DFT results

[r²SCAN+rVV10] TiO2-ended tetragonal SrTiO3(001) after HF adsorption at 7.4 per nm² on the bare surface, surface unit cell of 1.21 nm² (remark: a rebuilt layer, which a real surface needn't reach; from a provisional projection): F–Sr ICOHP averaged over added F coordinated to 2 Sr and 2 Ti = -0.58 eV, mean fluorine–strontium bond order ICOBI for newly added fluorine bonded to 2 strontium and 2 titanium = 0.05, mean ICOHP(F–Ti) for added F with 2 Sr and 2 Ti neighbours = -2.21 eV, average ICOBI bond order of the F–Ti bonds of added F bonded to 2 Sr and 2 Ti = 0.23